Calculated properties

Q: What does r2SCAN+rVV10 give for vanadium at the Co position (6-fold site) in Co7Hf4Ge6 (Im-3m, no. 229) (1 out of 14)?
A: The electronic density of states near the Fermi level (within about 0.4 eV) is 0.468 states/eV per atom.

Task: estimate the DFT-HSE06 result for W_Hf in Zr2Hf6N (Fm-3m, no. 225) (1 out of 24).
Answer: electronic density of states near the Fermi level (within about 0.4 eV) 0.800 states/eV per atom

Task: estimate the WC result for Ga_Au (site 1 of 4) in ZnAu9Mg2 (P4/mmm, no. 123) (1 out of 18) (remark: doubtful).
Answer: electronic density of states near the Fermi level (within about 0.4 eV) 0.297 states/eV per atom

Task: estimate the vdW-DF-cx result for In_Mg (site 2 of 3) in Ag2Mg6Ba (P4/mmm, no. 123) (x_In = 8.33%).
Answer: electronic density of states near the Fermi level (within about 0.4 eV) 0.494 states/eV per atom

Task: estimate the DFT-PBEsol result for TiPd4Au3 (C2/m).
Answer: electronic density of states near the Fermi level (within about 0.4 eV) 0.531 states/eV per atom

Task: estimate the HSEsol result for AgCoBa2N (P4/mmm, no. 123).
Answer: electronic density of states near the Fermi level (within about 0.4 eV) 0.391 states/eV per atom

Q: What does optB86b-vdW give for Ga3NiIr2Ti3 (P-62m, no. 189)?
A: The electronic density of states near the Fermi level (within about 0.4 eV) is 0.478 states/eV per atom.

Q: What does v2-sregTM give for Rb_Ba (10-fold site) in GaPdRhBa2 (P4/nmm, no. 129) (x_Rb = 12.5%)?
A: The electronic density of states near the Fermi level (within about 0.4 eV) is 0.481 states/eV per atom.